Calculated properties

formula; case; method; remark; energy barrier for migration along [-101] of the pair formed by Mg on a Rh site and a Rh vacancy [eV]; energy barrier for migration along [1-21] of the pair formed by Mg on a Rh site and a Rh vacancy [eV]
Mg diffusion along the coincidence interface of Rh(111) with N-terminated TiN(111); matched at 16:13 surface cells, rotated by 13.9°, TiN strained by -0.4% and -0.4%; r2SCAN; "this method missed its lab check; an idealized interface"; 1.95; 1.95